First-principles data

An H atom (neighbours Zn at 1.76 Å (which has 4 O); nearest O at 2.49 and 2.56 Å) with the most spin in its sphere at interstitial H (charge 0; as H on metal; nearest metals Zn at 1.8 Å, In at 2.7 Å, In at 3.0 Å, Zn at 3.4 Å and Zn at 3.5 Å) in low-density amorphous InGaZnO4 (5.24 g/cm³) was studied in LAK on r²SCAN geometries (remark: a learned potential made the glass; this form is never the stable one in HSE06), where its s-orbital spin population in the atom's PAW sphere equals 0.281 electrons. the elementary step BH2N(C(CH3)(NCH3))(CH3)* → BH2* + Me-amd* on the (111) surface of copper (Me-amd: N,N'-dimethylacetamidinate) was studied in r²SCAN+rVV10//rev-vdW-DF2 (remark: not checked against measurements), where its reaction energy relative to isolated adsorbed species, without coadsorbate interactions equals 1.03 eV. Zr on Si's site next to interstitial O in alpha-quartz SiO2 (P3221) (charge -2, C1 symmetry) was studied in r²SCAN (remark: further local modes may be missing), where its oxygen–silicon bond distance in the defect center equals 1.700 Å and its net spin magnetic moment equals 0 μ_B. A surface Al atom (bonded to 3 O, and to N of the adsorbate; 0.5 Å above the adsorbate-free surface's top heavy atom) beside intact adsorbed SiH2(NHtBu)2 on clean (0001) face of Al2O3 in the alpha phase (coverage 0.73 per nm²) was studied in r²SCAN ΔSCF on r²SCAN+rVV10 geometries (remark: its lab check passed, but had no case like this; partly dissociated, with a bond stretched by over 18%; a bond of the surface opens), where its Al 2p3/2 chemical shift referenced to the substrate's own Al 2p3/2 line equals -0.29 eV, its Al 2p3/2 CLS in the initial-state approximation, relative to the substrate peak equals -0.51 eV and its final-state term of ΔEB(Al 2p3/2) relative to the substrate peak equals 0.22 eV.